free-standing (011) slab of monoclinic (P21/c) ZrO2 with 8 cation layers, O adatoms bound as peroxide, 3 per 38 Å² on each surface by one-shot HSE06 on r²SCAN+rVV10 orbitals and geometries (remark: not checked against measurements; the k-mesh can miss a band edge) -> depth of the bulk conduction band minimum below the mean vacuum level of the two faces 3.08 eV
freestanding (100)-oriented tetragonal HfO2 (P42/nmc) thin film with a thickness of 5 cation layers, indexed with a = 3.6 Å, b = 3.6 Å, c = 5.2 Å, no adsorbates by HSE06 on r²SCAN+rVV10 geometries (remark: not checked against measurements; the k-mesh can miss a band edge) -> depth of the bulk conduction band minimum below the mean vacuum level of the two faces 0.59 eV
substrate-free brookite-type TiO2 film ((100) orientation, 6 cation layers), indexed with a = 9.2 Å, b = 5.4 Å, c = 5.1 Å, no adsorbates by HSE06 on r²SCAN+rVV10 geometries (remark: not checked against measurements; the k-mesh can miss a band edge) -> depth of the bulk conduction band minimum below the mean vacuum level of the two faces 4.92 eV
free-standing (100) slab of monoclinic (P21/c) Hf0.5Zr0.5O2 with 6 cation layers, ordering: alternating Hf/Zr planes, cell: 2×1, adsorbates: none by HSE06 on r²SCAN+rVV10 geometries (remark: not checked against measurements; the k-mesh can miss a band edge) -> depth of the bulk conduction band minimum below the mean vacuum level of the two faces 3.22 eV